RPBE on rescaled r²SCAN geometries run on TaN (space group P-6m2), brittle cleavage along a (10-10) sheet of Pd solutes occupying Ta lattice sites, WC-type, 1/4 Pd per primitive surface cell (2.95 per nm²), neutral, cleavage plane between layers spaced 1.70 Å, one side N-terminated, the other Ta-terminated (remark: not checked against measurements; may be of another magnetic state; the clean faces are a reconstruction, which may need heat to form) finished: change in relaxed ideal work of fracture per Pd atom (energy at the new surface minus that in the bulk, negative if embrittling) = -0.50 eV, change in relaxed work of separation ΔW_sep/W_sep,0 relative to the pure crystal = -7.9 %, relaxed work of separation W_sep (both surfaces combined) = 2.69 J m⁻²
PBEsol on rescaled r²SCAN geometries run on Mo (space group Im-3m), cleavage through a sheet of Pd on Mo sites in the (100) plane, 2.52 Pd per nm² or 1 per 4 primitive cells of the plane, neutral cell, cut between atomic planes 1.58 Å apart (remark: the same calculation in r2SCAN missed its lab check; may be of another magnetic state) finished: change in relaxed ideal work of fracture per Pd atom (energy at the new surface minus that in the bulk, negative if embrittling) = -2.35 eV, change in relaxed work of separation ΔW_sep/W_sep,0 relative to the pure crystal = -13.5 %